Simulation summary

F3 K1 Mg1 in Pm3̄m, No. 221, with the lattice vectors of KCdF₃ | DFT (PBEsol) | computed E_gap 5.37 eV
Zr3In2Ga in P4/mmm, -0.75% uniaxial strain along [100] | r2SCAN meta-GGA | c lattice constant 12.92 angstrom | calculated density 7.633 g cm⁻³ | mean nearest-neighbour (NN) spacing 3.010 angstrom | shortest center-to-vertex distance in the Ga coordination polyhedron 2.926 angstrom | longest Ga–neighbour distance in the first coordination sphere 3.120 angstrom | average Poisson strain 0.197 %